Simulation summary

crystal	space group	functional	result
Y8MgAg2	C2/m	DFT (r2SCAN)	mean atomic volume 29.0 Å³ per atom
CrPS₄	C2/m	r²SCAN+rVV10 shifted to the HSE06 gap	calculated onset energy in excess of the band gap Eg 0.45 eV; threshold energy for direct absorption of 10 per micrometer 2.90 eV; α at 589 nm (direct transitions only) 0.00 per μm; η_max of an ideal 0.5 μm thick solar cell (direct transitions only) 8.7 %
LaAu3Sb2	P-1	DFT (r2SCAN)	avg. Bader charge (La) 1.66 e; avg. Bader charge (Au) -0.60 e; avg. Bader charge (Sb) 0.06 e
Ba3Sb	Pnma	r²SCAN+rVV10	C44 8.8 GPa; C55 13.3 GPa; C66 13.7 GPa
Pt2SnBi	Pmmn	DFT (r2SCAN)	mean atomic volume 21.7 Å³ per atom
Ba2Pd6GaGe	C2/m	DFT (r2SCAN)	plasma energy ħω_p 2.98 eV; square root of the mean-square Fermi velocity 4.37 ×10⁵ m/s; electrical resistivity times electron MFP 27.2 ×10⁻¹⁶ Ω m²; lowest free-carrier plasma energy 2.69 eV; maximum plasma energy ħω_p 3.28 eV; best-axis ρλ 22.8 ×10⁻¹⁶ Ω m²
ZrAuInGa	Pmmm	DFT (r2SCAN)	modulus of elasticity in shear 50.7 GPa; Young's modulus 133 GPa; Poisson's ratio (μ) 0.31; volumetric mass density 10.3 g cm⁻³; incompressibility K 116 GPa; universal anisotropy index (5G_V/GR + KV/KR − 6) 0.22
VCr4Mn5	P4/mmm	DFT (r2SCAN)	slope of ln(magnetic moment) vs. ln(volume) 0.94; incompressibility K 88.7 GPa
ThIrAl	P-62m	DFT (r2SCAN)	mean interband ε″ (800–2500 nm) 41
PuBrCl₃	Cmcm	r²SCAN+rVV10	electron effective mass along b 1.8 m₀; effective mass of electrons along the crystallographic c axis 4.6 m₀; electron m* (∥ a) 15 m₀
YbCu₂Mo₃O₁₂	P2₁/m	r²SCAN+U	Yb local moment 0.75 μ_B; Cu local moment 0.48 μ_B
Nb₂RhAu₂	Immm	DFT (r2SCAN)	first-neighbor distance r(Nb–Nb) 2.71 angstrom; dNN(Nb–Rh) 2.82 angstrom; dNN(Rh–Au) 2.84 angstrom
YCoSi	Pnma	DFT (r2SCAN)	dNN(Co–Si) 2.41 angstrom; dNN(Y–Co) 2.83 angstrom
C7H12Cl3CuNO	P-1	r²SCAN+rVV10 shifted to the HSE06 gap	refractive index n (λ → ∞) 1.70; high-frequency relative permittivity 2.90; refractive index at a wavelength of 589 nm 1.74; birefringence in the long-wavelength limit 0.247; birefringence Δn at 589 nm 0.280; Abbe number Vd 23
LaMn₂AsN₂	P2₁/m	DFT (r2SCAN)	formation enthalpy -0.72 eV atom⁻¹
Ni₃PtSi₄	Pmm2	DFT (r2SCAN)	mean atomic volume 12.2 Å³ per atom
MgAsSe₃	R-3	r²SCAN+rVV10	splitting of the top two valence bands 0.06 eV
La₆Ge₂Se₃S	C2/m	r²SCAN+rVV10	mean interband ε″ (800–2500 nm) 5.2
CaZnGa₆	P4/mmm	DFT (r2SCAN)	absorptive part of the interband relative permittivity at 3 eV 22; absorptive part of the interband relative permittivity at 5 eV 5.3
La₂Ni₃Ge₅	Ibam	DFT (r2SCAN)	mean atomic volume 17.6 Å³ per atom
Pd8GeTe2	C2/m	DFT (r2SCAN)	g(EF) 0.37 per eV per atom
C7H8FNO2S	P21/c	hybrid DFT (HSE06)	calculated minimum direct band gap 4.84 eV; calculated band gap in the presence of spin-orbit coupling 4.84 eV
YMg₁₄Mn	P-6m2	DFT (r2SCAN)	dNN(Mg–Mn) 3.06 angstrom; first-neighbor distance r(Mg–Mg) 3.09 angstrom; dNN(Y–Mg) 3.22 angstrom
Ru₃Al₂Ge	Cmmm	DFT (r2SCAN)	g(EF) 0.60 per eV per atom